Calculated properties

We ran r²SCAN+rVV10 on HfCl4 adsorbed on a full inhibitor layer of aniline (bound by aniline → C6H6N* + ½ H2; 2.0 per nm²) on clean (0001) facet of Co (lateral cell area: 1.47 nm²) (remark: not checked against measurements; the inhibitors move aside, over an unknown barrier) and found that its ΔE_ads for the molecularly adsorbed state (negative = stable) is -2.12 eV.